A Ga–S defect pair (GaAs–SAs) in zinc-blende gallium arsenide (F-43m) (charge 0, spin 1/2, about C1 symmetry, nucleus: Ga with 3 As at 2.44 to 2.48 Å and 1 Ga at 2.52 Å, 2.52 Å from the atom with the most spin) was studied in HSE (remark: sensitive to the k-mesh; the isotropic part lacks core polarization), where its smallest-magnitude principal value of the ⁶⁹Ga hyperfine tensor equals 393 MHz, its ⁶⁹Ga A-tensor eigenvalue of intermediate magnitude equals 396 MHz and its gallium-69 hyperfine parameter along the principal axis of strongest coupling equals 588 MHz.
Within r²SCAN, Li replacing Mg (LiMg) in MgZnO2 (Pmc21) (alloy with ordered site occupancies) is found to have an unpaired electron count at charge 0 of 1 and an unpaired electron count at charge -1 of 0.0.
Within r2SCAN molecular dynamics, a primary knock-on antimony atom in antimony(III) telluride (tetradymite-type (R-3m), 6-fold Te coordination of the PKA, 140 atoms, 0 K, r2SCAN+rVV10 lattice constants, PKA direction [-1 0.39 0.61 0.14] in four-index hexagonal notation, 19° from the nearest PKA→neighbour bond vector, passing 1.0 Å from the Te atom 2.8 Å along its path, one run with E_PKA = 20.6 eV) is found to have a PKA displacement at t = 77.94 fs of 2.40 Å, a PKA displacement at t = 114.58 fs of 3.04 Å, a PKA displacement at t = 170.48 fs of 3.24 Å, a PKA displacement at t = 259.51 fs of 3.48 Å, a PKA displacement at t = 387.01 fs of 4.03 Å and a PKA displacement at t = 574.51 fs of 3.78 Å.
Within DD-PBE0 on HSE06 geometries, a S–vacancy defect pair (SO–VSi) in α-quartz silica (charge -1, spin 1/2, about C1 symmetry, nucleus: S with 1 O at 1.63 Å and 1 Si at 2.26 Å, part of the defect and with the most spin) (remark: this charge is never the stable one) is found to have an e²Qq/h of ³³S of -45.3 MHz and a site spin magnetisation (Voronoi-cell integration) of 0.577 electrons.
conversion of the ring species cyclo[CCCH2CHCCHCHCH]* to cyclo[CCCHCHCCHCHCH]* with release of H* onto Rh(100) was studied in r2SCAN+rVV10//rev-vdW-DF2 (remark: the same calculation in rev-vdW-DF2 missed its lab check), where its activation energy (E_a) relative to the adsorbed reactant state equals 0.99 eV.
a bilayer of GaSe-type GaInS2 (S-Ga-In-S from the bottom) on HfSe2 in AbC AbbA stacking (bottom-up stacking notation, uppercase anions, strained into a commensurate 1×1 cell) was studied in rev-vdW-DF2 (remark: not checked against measurements; sensitive to the choice of valence shells), where its interlayer spacing d (between the facing atomic planes) equals 3.001 Å.
Within r²SCAN, a Si–H defect pair (Si_As–H_i) in cubic boron arsenide (charge 0, Cs symmetry, local vibrational mode: the 4th highest of 9) is found to have a mode frequency (harmonic) of 782 cm^-1 and a wavenumber ν̃ in the harmonic approximation (Si-30 replacing Si-28 on the defect's Si site) of 778 cm^-1.
Within GGA-PBEsol, randomly placed Ru atoms on Al sites in Ru2Al3 (I4/mmm) (6.0 per 100 lattice sites, or 10% of the Al sites, begun with parallel moments) is found to have a N(E_F) of 0.46 states/(eV atom).
Within PBEsol ΔSCF on HSE06 geometries, a Hf atom (bonded to 5 O at 2.03 to 2.22 Å and 1 N at 2.34 Å; bonded to the added N; 0.4 Å into the amorphous HfO2 from the interface) at an O vacancy with added N (charge +1; 0.2 Å into the amorphous HfO2 from the interface) in a stack of amorphous HfO2 on amorphous InGaZn4O7 (remark: atoms' shifts narrowly missed their lab check; one small model of the interface; the frozen core made Hf's shifts 21% too large in test molecules) is found to have a Hf 4f chemical shift from the average binding energy in the bulk-like region of the amorphous HfO2 in the absence of the defect of 0.11 eV, a hafnium 4f chemical shift excluding final-state screening, referred to the average photoemission line inside the amorphous HfO2 film without the defect of 0.20 eV and a final-state contribution to the Hf 4f core-level shift relative to the mean line inside defect-free amorphous HfO2 of -0.09 eV.
Within RPBE//r2SCAN+rVV10, the reaction CoCl* + F* → Co vacancy + CoFCl(g) at a top Co atom (originally bonded to 5 F) on CoF2(110) (1.25 nm² cell) (remark: not checked against measurements; its electronic state is in doubt) is found to have an E_des(etch product) of 1.75 eV.
gaseous PdCp(allyl) (name: (allyl)(cyclopentadienyl)palladium) was studied in binary-encounter-Bethe (BEB) theory on G0W0 levels//ωB97X-D3(BJ) (remark: not checked against measurements), where its σ_max (total electron-impact ionization) equals 27.9 Å² and its electron impact energy at maximum σ_ion equals 72 eV.
Within r2SCAN on HSE06 geometries, B on Ga's site next to Be on Ga's site in wurtzite GaN (P63mc) (charge 0, spin 1/2, about Cs symmetry, nucleus: Ga with 4 N at 1.92 to 2.01 Å, 2.01 Å from the atom with the most spin, mean of 2 alike) is found to have a ⁶⁹Ga quadrupole coupling constant of 19.2 MHz and a site spin magnetisation (Voronoi-cell integration) of -0.008 electrons.
the reaction Ir(hfac)(CO)2* → Ir(hfac)(CO)* + CO* on Ir(111) precovered with 7.4 Si per nm² (1.61 nm² cell, hfac: hexafluoroacetylacetonate) was studied in r2SCAN+rVV10//rev-vdW-DF2 (remark: the same calculation in rev-vdW-DF2 missed its lab check on clean surfaces' barriers; the barrier may be too high, as the path starts above the reactants' lowest state), where its E_a,app (from the gas-phase reactant) equals -2.51 eV.
Within optB88-vdW//rev-vdW-DF2, CH3F/CoSi2(110) with mixed Co/Si termination (remark: the same calculation in rev-vdW-DF2 missed its lab check) is found to have an adsorption energy (negative values indicate binding) of -0.32 eV and an energy of formation from CH4(g), HF(g) and H2(g) of 0.75 eV.
a shorted MIM capacitor with Ni(001) electrodes and a tetragonal (P42/nmc) ZrO2(100) dielectric (8-cation-layer film on the polar-phase lattice, indexed pseudocubically, 4-fold axis in the plane parallel to the polar phase's long axis, fcc Ni coherently strained to the film, sharp interfaces, monodomain) was studied in PBEsol with a finer k-mesh on r2SCAN+rVV10 geometries (remark: not checked against measurements), where its change in the capacitor's total energy on going from the polar film to this phase equals 56 meV per formula unit.
Within PBEsol on HSE06 geometries, a F–N defect pair (FO–NO) in theta-aluminum oxide (charge +1, spin 1/2, on the O site with 3 Al at a mean 1.83 Å and the O site with 3 Al at a mean 1.79 Å, about C1 symmetry, nucleus: Al with 4 O at 1.86 to 1.99 Å and 1 N at 1.88 Å, 1.88 Å from the atom with the most spin) (remark: the sign means little, as η is near 1) is found to have a quadrupole coupling constant C_Q(²⁷Al) of -11.8 MHz.